First-principles data

formula & symmetry & case & method & remark & local spin population from Voronoi analysis [electrons] \\
\hline
Si2N2O & Cmc21 & P on Si's site, charge -2, spin 1/2, about C1 symmetry, nucleus: P with 1 O at 1.63 Å and 1 N at 1.76 Å, part of the defect and with the most spin & DD-PBE0 on HSE06 geometries & this charge is never the stable one & 0.665 \\